Calculated properties

Compound; Space group; Case; Theory; Remark; F 1s core-level binding energy shift relative to substitutional F on the O site in charge state +1 [eV]; Initial-state component of the F 1s XPS chemical shift, referenced to fluorine substituting for oxygen in the +1 charge state [eV]; Final-state contribution to the F 1s core-level shift relative to F on the O site in charge state +1 [eV]
monoclinic ZrO₂; P2₁/c; complex of zirconium-site silicon and an interstitial fluorine atom, charge -1, atom: F with 1 Si at 1.54 Å, part of the defect; r2SCAN ΔSCF; such values missed their lab check, which had only other elements; -0.54; -1.26; 0.72